DFT results

Formula, Space group, System, Method, Remark, γ_surf [J/m²]
Sc₃TaNb₂C₆(010) slab, #12, thickness t = 4.8 Å, vdW-DF2, doubtful: it includes the strain energy of another functional's geometry, 2.8